r2SCAN meta-GGA gives MgCdZnTe3 in Imm2 a CBM effective mass of 0.14 m0.
optPBE-vdW predicts that orthorhombic BaCa3Ge2 in Pmc21 (remark: doubtful: the gap is so narrow that the bands may be inverted) has a CBM effective mass of 0.16 m0.
LAK gives tetragonal Cs2Cd2Br5Cl in I4/mmm a CBM effective mass of 0.22 m0.
EV93 gives monoclinic Hg2Zn3Te5 in Cm a CBM effective mass of 0.07 m0.